Simulation summary

tetragonal CePaSi2O8 (I-4m2) by DFT-r2SCAN → electron occupation of the 5f subshell per protactinium atom 1.4, occupied Pa 5f band centre relative to the VBM -4.59 eV, electron occupation of the 3p subshell per silicon atom 0.8, occupied Si 3p band centre relative to the VBM -7.00 eV, electron occupation of the 2p subshell per oxygen atom 4.9, occupied O 2p band centre relative to the VBM -5.37 eV
tetragonal ZrCuGe2 (P4/nmm) by DFT-r2SCAN → ρλ along the worst axis 22.1 ×10⁻¹⁶ Ω m²
hexagonal La3Pd2PtSn3 (P-62m) by DFT-r2SCAN → CIELAB lightness L* 77, CIELAB a* 1, CIELAB b* (+ yellow, − blue) 1, chroma in the CIE L*a*b* colour space 2
triclinic SrPuO2(SeO3)2 (P-1) by DFT-r2SCAN → me* at 7° from b 16 m₀
cubic Ca2Ni21B6 (Fm-3m) by DFT-r2SCAN (remark: metallic, and in good metals electrons carry most of the heat) → B/G 2.43, compressional wave velocity 6.32 km s⁻¹, S-wave velocity VS 3.26 km s⁻¹, mean sound velocity vm 3.65 km s⁻¹, ΘD 502 K, minimum lattice thermal conductivity 1.5 W/(m·K)
monoclinic La10Ge3Se7 (C2/m) by r2SCAN+rVV10 → mean net atomic charge of La from Bader analysis 1.58 e, mean net atomic charge of Ge from Bader analysis -1.89 e, mean net atomic charge of Se from Bader analysis -1.45 e
Fe3Zn2 (P-1) by DFT-r2SCAN → mean net atomic charge of Fe from Bader analysis 0.05 e, mean net atomic charge of Zn from Bader analysis -0.07 e
cubic YCu6O8Cl (Fm-3m) by DFT-HSE06 → calculated spin-resolved band gap (one channel) 2.46 eV
triclinic Cu2MnO5 (P-1) by r2SCAN+U → mean atomic volume 12.3 A^3/atom
orthorhombic Ti2FeB2 (Cmmm) by DFT-r2SCAN → absorption cross section per particle volume (C_abs/V) for a small sphere immersed in water, 400 to 700 nm 12 μm²/μm³, absorption cross section per particle volume (C_abs/V) for a small sphere immersed in water, 700 to 1350 nm 5.3 μm²/μm³
ScTaGe (P4/nmm) by DFT-r2SCAN → local magnetic moment on Sc 0.25 μ_B, local magnetic moment on Ta 0.07 μ_B
Ti2MnCo3 (P-3m1) by DFT-r2SCAN → nearest-neighbour bond length d(Ti–Co) 2.49 Å, nearest-neighbour bond length d(Mn–Co) 2.52 Å